Simulation summary

formula, space group, theory, result
Tl5LaSe4, C2/m, r²SCAN+rVV10, Se 4p electron count per atom (filled states) 4.6; centre of gravity of the occupied Se 4p states with respect to the top of the valence band -1.98 eV
Sc8P3NS4, R-3m, r2SCAN, Sc 3d electron count per atom (filled states) 1.8; centroid of the occupied Sc 3d PDOS (EF = 0) -3.40 eV; P 3p electron count per atom (filled states) 4.0; centroid of the occupied P 3p PDOS (EF = 0) -3.59 eV; N 2p electron count per atom (filled states) 4.3; centroid of the occupied N 2p PDOS (EF = 0) -4.00 eV
Mg2Pd2AgZn5, P4/mbm, r2SCAN, Pd 4d electron count per atom (filled states) 9.6; centroid of the occupied Pd 4d PDOS (EF = 0) -3.67 eV; Ag 4d electron count per atom (filled states) 9.9; centroid of the occupied Ag 4d PDOS (EF = 0) -5.29 eV; Zn 3d electron count per atom (filled states) 10; centroid of the occupied Zn 3d PDOS (EF = 0) -7.69 eV
Ba2MgAu3, Fmmm, r2SCAN, Ba 5p electron count per atom (filled states) 6.0; centroid of the occupied Ba 5p PDOS (EF = 0) -14.16 eV; Au 5d electron count per atom (filled states) 9.8; centroid of the occupied Au 5d PDOS (EF = 0) -4.61 eV
NaCaFeF6, P321, r²SCAN+U, Fe 3d electron count per atom (filled states) 5.5; centre of gravity of the occupied Fe 3d states with respect to the top of the valence band -4.95 eV; F 2p electron count per atom (filled states) 5.7; centre of gravity of the occupied F 2p states with respect to the top of the valence band -1.97 eV
Ca2Au4ZnAl3, P-4m2, r2SCAN, Au 5d electron count per atom (filled states) 9.7; centroid of the occupied Au 5d PDOS (EF = 0) -5.39 eV; Zn 3d electron count per atom (filled states) 10; centroid of the occupied Zn 3d PDOS (EF = 0) -7.56 eV; Al 3p electron count per atom (filled states) 2.7; centroid of the occupied Al 3p PDOS (EF = 0) -3.11 eV
LiPdRhO4, Imma, r2SCAN, Pd 4d electron count per atom (filled states) 7.9; centre of gravity of the occupied Pd 4d states with respect to the top of the valence band -4.57 eV; Rh 4d electron count per atom (filled states) 7.2; centre of gravity of the occupied Rh 4d states with respect to the top of the valence band -2.39 eV; O 2p electron count per atom (filled states) 4.9; centre of gravity of the occupied O 2p states with respect to the top of the valence band -4.45 eV
SrCaCoF7, Pnma, r²SCAN+U, Co 3d electron count per atom (filled states) 6.6; centre of gravity of the occupied Co 3d states with respect to the top of the valence band -4.15 eV; F 2p electron count per atom (filled states) 5.7; centre of gravity of the occupied F 2p states with respect to the top of the valence band -1.75 eV
Cs2RaAm2O7, I4/mmm, r2SCAN, O 2p electron count per atom (filled states) 4.8; centre of gravity of the occupied O 2p states with respect to the top of the valence band -2.22 eV
La3Mg2, I4/mmm, r2SCAN, La 5d electron count per atom (filled states) 2.6; centroid of the occupied La 5d PDOS (EF = 0) -1.03 eV; La 4f electron count per atom (filled states) 0.1; centroid of the occupied La 4f PDOS (EF = 0) -0.61 eV
Zr3Cu6Ga5, Immm, r2SCAN, Zr 4d electron count per atom (filled states) 3.1; centroid of the occupied Zr 4d PDOS (EF = 0) -2.14 eV; Cu 3d electron count per atom (filled states) 9.7; centroid of the occupied Cu 3d PDOS (EF = 0) -3.43 eV; Ga 4s electron count per atom (filled states) 1.2; centroid of the occupied Ga 4s PDOS (EF = 0) -7.15 eV
IrCuZnGa, F-43m, r2SCAN, Ir 5d electron count per atom (filled states) 8.4; centroid of the occupied Ir 5d PDOS (EF = 0) -2.99 eV; Cu 3d electron count per atom (filled states) 9.8; centroid of the occupied Cu 3d PDOS (EF = 0) -3.55 eV; Zn 3d electron count per atom (filled states) 10; centroid of the occupied Zn 3d PDOS (EF = 0) -7.80 eV
Hg5Sb2Br5, P-1, r²SCAN+rVV10, Br 4p electron count per atom (filled states) 5.5; centroid of the occupied Br 4p PDOS (EF = 0) -2.96 eV
ordered Mg0.5Cd0.5SnAs2, I-4, r²SCAN+rVV10, Cd 4d electron count per atom (filled states) 10; centre of gravity of the occupied Cd 4d states with respect to the top of the valence band -8.30 eV; Sn 5s electron count per atom (filled states) 1.3; centre of gravity of the occupied Sn 5s states with respect to the top of the valence band -7.91 eV; Sn 5p electron count per atom (filled states) 2.2; As 4s electron count per atom (filled states) 1.7
ZnNpF6, Fm-3m, r²SCAN+U, F 2p electron count per atom (filled states) 5.5; centre of gravity of the occupied F 2p states with respect to the top of the valence band -3.65 eV
Fe6NiPd5, Immm, r2SCAN, Fe 3d electron count per atom (filled states) 6.6; centroid of the occupied Fe 3d PDOS (EF = 0) -3.14 eV; Ni 3d electron count per atom (filled states) 8.8; centroid of the occupied Ni 3d PDOS (EF = 0) -2.18 eV; Pd 4d electron count per atom (filled states) 9.3; centroid of the occupied Pd 4d PDOS (EF = 0) -3.59 eV
Co2VS3, P21/m, r²SCAN+rVV10, Co 3d electron count per atom (filled states) 7.7; centre of gravity of the occupied Co 3d states with respect to the top of the valence band -2.55 eV; V 3d electron count per atom (filled states) 3.9; centre of gravity of the occupied V 3d states with respect to the top of the valence band -2.34 eV; S 3p electron count per atom (filled states) 4.6; centre of gravity of the occupied S 3p states with respect to the top of the valence band -4.13 eV
Hf3Ni2CuZn3, P-62m, r2SCAN, Hf 5d electron count per atom (filled states) 3.4; centroid of the occupied Hf 5d PDOS (EF = 0) -2.38 eV; Ni 3d electron count per atom (filled states) 8.8; centroid of the occupied Ni 3d PDOS (EF = 0) -2.41 eV; Cu 3d electron count per atom (filled states) 9.7; centroid of the occupied Cu 3d PDOS (EF = 0) -3.46 eV
CeCrPO, P4/nmm, r2SCAN, P 3p electron count per atom (filled states) 3.9; centroid of the occupied P 3p PDOS (EF = 0) -3.46 eV; O 2p electron count per atom (filled states) 4.6; centroid of the occupied O 2p PDOS (EF = 0) -4.76 eV
RbC6O2Br4, P2_12_12_1, r2SCAN, Br 4p electron count per atom (filled states) 5.0; centre of gravity of the occupied Br 4p states with respect to the top of the valence band -3.57 eV
LiRa2ReO6, Fm-3m, r2SCAN, Re 5d electron count per atom (filled states) 3.9; centre of gravity of the occupied Re 5d states with respect to the top of the valence band -4.39 eV; O 2p electron count per atom (filled states) 5.0; centre of gravity of the occupied O 2p states with respect to the top of the valence band -1.81 eV
InPuBr4, C2/c, r²SCAN+U, Br 4p electron count per atom (filled states) 5.3; centre of gravity of the occupied Br 4p states with respect to the top of the valence band -2.37 eV
Na2CoGa2O6, C2/m, r²SCAN+U, O 2p electron count per atom (filled states) 5.0; centre of gravity of the occupied O 2p states with respect to the top of the valence band -2.25 eV
La6Au5Sn, Cmmm, r2SCAN, Sn 5s electron count per atom (filled states) 1.4; centroid of the occupied Sn 5s PDOS (EF = 0) -7.35 eV; Sn 5p electron count per atom (filled states) 2.9; centroid of the occupied Sn 5p PDOS (EF = 0) -1.87 eV